Computed values

We ran DFT-r2SCAN on Cu5Au5Al2 [C2/m] and found that its interband ε_2 averaged over 800–2500 nm is 35.